Ge dangling bond (backed by three O) with Al in place of the Ge near the interface of GeO2 on Ge(001), within non-crystalline GeO2, 3.6 Å from interface no. 2; r²SCAN (remark: one site in one model; shallow levels aren't counted; includes a wider rearrangement of the stack); thermodynamically stable charge state across the entire band gap of Ge: 0.00 e